Simulation summary

Crystal	Space group	Method	Poisson's ratio (Hill average)	Longitudinal speed of sound in a polycrystal [km/s]	Transverse speed of sound in a polycrystal [km/s]	Elastic Debye temperature [K]	experiment
rocksalt CZr	Fm-3m	SCAN	0.203	8.367	5.109	713.8	Poisson's ratio = 0.19 (cubic), longitudinal speed of sound = 8.24 km/s (298 K), Debye temperature = 649 K (calorimetric, per gram-atom basis, average or preferred value, low-temperature heat capacity)